First-principles data

Mn$_{i}$ in YAl$_3$N$_4$ (Cm) (chemically ordered alloy) was studied in r2SCAN (remark: this charge state isn't settled), where its d$_{NN}$(Mn–N) at q = +5 equals 1.77 Å, its d$_{NN}$(Mn–N) at q = +4 equals 1.87 Å, its d$_{NN}$(Mn–N) at q = +3 equals 1.90 Å, its d$_{NN}$(Mn–N) at q = +2 equals 1.98 Å, its d$_{NN}$(Mn–N) at q = +1 equals 1.88 Å and its d$_{NN}$(Mn–N) at q = 0 equals 1.90 Å.